First-principles data

Calculations on α′-Ag3In (Pm-3m) (+5.4% shear strain between [110] and [001]) with PET-MAD-S 1.6 (machine-learned potential) yield a ΔE vs. the undeformed cell of 5.149 meV atom⁻¹ and a shearing stress (τ) of 1.673 GPa. With vdW-DF3-opt2, we obtain for ZnTe (+3% shear deformation between [110] and [001]) a ΔE vs. the undeformed cell of 2.499 meV atom⁻¹ and a shearing stress (τ) of 0.924 GPa.